| compound | symmetry | case | functional | remark | average electron effective mass [m0] |
|---|---|---|---|---|---|
| trigonal SnSi4C5 | P3m1, no. 156 | (0001)-plane biaxial strain: +1.5% | GFN1-xTB (tight binding) | - | 0.59 |
| trigonal Cu2InGaO4 | P-3m1, no. 164 | -1.2% uniaxial deformation along [1-100] | DFT-PBEsol | - | 0.46 |
| trigonal W3MoSe5Te3 | P3m1, no. 156 | - | GLLB-SC | - | 0.47 |
| monoclinic HfSnCl8 | P2, no. 3 | -4.5% axial strain along [100] at fixed cross-section | PBE+D3(BJ) | - | 2.28 |
| monoclinic TaNb2VO10 | Pm, no. 6 | - | DFT-PBE | doubtful | 2.18 |
| Cs2SnGeCl6 | P4/mmm | - | DFT-PBEsol | doubtful: the gap is so narrow that the bands may be inverted | 0.12 |
| rhombohedral CdSnO3 (cadmium metastannate) | R32, no. 155 | ε_biax = +1.6% in the (11-20) plane, all other strains zero | DFT-PBE | - | 0.13 |
| trigonal S (sulfur) | P3221, no. 154 | - | rev-vdW-DF2 | - | 0.58 |
| TiWO5 | I4mm | - | DFT-PBE | doubtful | 0.39 |
| monoclinic Cd4SSe2Te | Cm, no. 8 | -3% axial strain along [010] at fixed cross-section | DFT-PBE | - | 0.06 |
| wurtzite-derived zinc silicon nitride | - | (001)-plane biaxial strain: +0.5% | PBEsol+D3 | - | 0.32 |
| rhombohedral La4HfTi3O14 | R-3m, no. 166 | (0001)-plane biaxial strain: -3.6% | DFT-PBE | doubtful | 1.25 |